Computed values

1. lithium calcium manganese chloride (Li2CaMnCl8) (space group No. 2): HSE06 calculated smallest direct band-gap energy Eg,dir 1.68 eV
2. Sr4Au2Zn (space group R-3m): r2SCAN DOS at the Fermi level (SOC included) 0.83 per eV per atom